DFT results

At the PBE+D3(BJ) level, Hf3SnS8 (space group P-3m1) shows a directionally averaged hole effective mass (harmonic mean) of 0.731 m_0.
According to PBE0@PBE, rock-salt RbBr (space group Fm-3m) (+3% biaxial strain in the (110) plane) has a calculated electronic band gap of 5.9 eV. As measured, unstrained RbBr (Fm-3m) has a band gap of 7.7 eV (single crystal).
According to GGA-PBEsol, MgAl₂S₂Se₂ (space group I4₁md) (ε_biax = +3.6% in the (001) plane) has an a-axis length of 7.638 Å, a lattice constant c of 9.953 Å, a ρ of 3.436 g/cm³, an average nearest-neighbor distance of 2.450 Å, a d_min(Mg–first shell) of 2.459 Å and a maximum first-shell Mg–neighbour separation r_max of 2.548 Å.
According to LDA, titanium disilicide (space group Fm3̄m) has a ρ of 3.486 g/cm³, an average nearest-neighbor distance of 2.525 Å, an a-axis length of 5.831 Å and a ⟨d⟩ from the Ti site to its 8 NNs of 2.525 Å. As measured, TiSi2 (orthorhombic, Fddd) has a density of 4.13 g/cm³ (X-ray density).
According to GGA-PBEsol, CuInAsCl (space group I2₁2₁2₁) (ε_biax = +2.4% in the (001) plane) has a volume of 24 Å3/atom.
According to PBE+U, Ca₂LuVO₆ (space group P2₁/c) has a magnetic moment of 0.0 μB per atom.
According to HSEsol, ScIn₂GaO₆ (space group P6̄m2) (under an applied pressure of 6 GPa) has a calculated electronic band gap of 3.4 eV.
At the HSE03 level, CoMgV₄O₈ (space group F4̄3m) (using the CoMgCr₄O₈ cell parameters) shows a max. atomic spin moment ms of 2.686 μB.
According to HSE06, a sheet of MnBi2S4 has a max. atomic spin moment ms of 4.479 μB.
According to GGA-PBEsol, WFe (space group Cmmm) (-1% uniaxial strain parallel to [001]) has a mean density of states in a window of roughly ±0.4 eV centred on EF of 0.857 states/eV per atom, a max. atomic spin moment ms of 1.855 μB, a strain energy Es of 1.055 meV/atom and a uniaxial stress (+ tensile, − compressive) of -2.487 GPa.
According to PET-OMat-S (machine-learned potential), Ge₂SbGaTe₅ (space group P3m1) (P3m1 ordering, 30% unlike pairs) (remark: doubtful: it includes the strain energy of another functional's geometry) has a ΔHf of -0.1 eV/atom.
According to SevenNet-l3i5 (machine-learned potential), CrNbO4 (space group I-4m2) (-0.5% biaxial strain in the (110) plane) has a volume of 13 Å3/atom.